First-principles data

3C-gallium phosphide, Nb atom occupying a Ga lattice site (Nb<sub>Ga</sub>), charge +2 by r2SCAN (remark: such values missed their lab check, which had only other elements; one k-point can split like atoms by about 0.3 eV) -> initial-state E<sub>B</sub>(defective) − E<sub>B</sub>(pristine) for P 2p, averaged over 4 atoms 2.4 Å from the defect center 0.69 eV, initial-state E<sub>B</sub>(defective) − E<sub>B</sub>(pristine) for Ga 2p, averaged over 12 atoms 3.9 Å from the defect center 0.69 eV